Computed values

SrGeTeO6 (space group P312), antimony-for-tellurium substitution (Sb_Te), in the growth that favours it most / r2SCAN with HSE06 band edges (remark: further charges may be stable) / energy of defect formation with the Fermi level at the gap centre 0.98 eV